First-principles data

formula  symmetry  theory  result
NbHfB4  Immm  r²SCAN  mean atoms-in-molecules (AIM) basin volume for Hf 11.0 Å^3; mean atoms-in-molecules (AIM) basin volume for Nb 11.9 Å^3; mean atoms-in-molecules (AIM) basin volume for B 8.6 Å^3
AuPdNi4  F-43m  r²SCAN  nearest-neighbour spacing d(Ni–Ni) 2.36 angstrom; Ni–Au nearest-neighbor distance 2.77 angstrom; Ni–Pd nearest-neighbor distance 2.77 angstrom
MnRb2SiS4  Fddd  r²SCAN+rVV10  B/G ratio 1.88; longitudinal speed of sound 3.40 km s⁻¹; transverse elastic wave velocity vt 1.90 km s⁻¹; Debye-averaged speed of sound 2.11 km s⁻¹; θD 208 K; κL,min 0.44 W m-1 K-1
Mg3Na2H8  C2/m  r²SCAN + SOC  VB spin splitting 0.00 meV; α (VB spin splitting) 0.00 eV Å; spin-orbit-induced spin splitting in the conduction band 0.00 meV; spin-splitting parameter α of the conduction band 0.00 eV Å
Na2Cu2CrSe4  C2/m  r²SCAN  Cu–Se nearest-neighbor distance 2.41 angstrom; Cr–Se nearest-neighbor distance 2.58 angstrom; Na–Se nearest-neighbor distance 3.04 angstrom
NpHS  P-6m2  r²SCAN  modulus of the sulfur nuclear quadrupole coupling e²Qq/h 2.51 MHz; frequency of the uppermost S NQR line 1.26 MHz
Fe2TiB4  Immm  r²SCAN  reflectivity at 450 nm 46 %; reflectivity at 550 nm 54 %; reflectivity at 633 nm 53 %; reflectivity at 650 nm 53 %
Zn14AgHf  Amm2  r²SCAN  maximum ρλ over the transport axes 18.9 ×10⁻¹⁶ Ω m²